First-principles data

## AlCsSiO4 (space group #159), gap: HSE06, wavelength: 589, thickness: 500
an independent-particle absorption spectrum (r2SCAN, shifted to HSE06's gap) results
Abbe number Vd: 72.3